* FePt2Ni (P4/mmm), -1.5% strain applied along the [001] axis: MACE-MPA-0 (machine-learned potential) energy relative to the unstrained structure 1.030 meV atom⁻¹, uniaxial tensile stress (negative in compression) -1.686 GPa
* Sc2MnAuC (P4/mmm), under an applied pressure of 2 GPa: HSE06 (remark: not the ground state) net spin moment 0.66 μB per atom